r2SCAN meta-GGA predicts that orthorhombic TaV2Si6 in C222, No. 21 has a maximum first-shell Ta–neighbour separation r_max of 2.705 Å.
r2SCAN meta-GGA gives Ti3V2N4 in C2/m (at 8 GPa) a volume per atom of 9.7 Å³ per atom.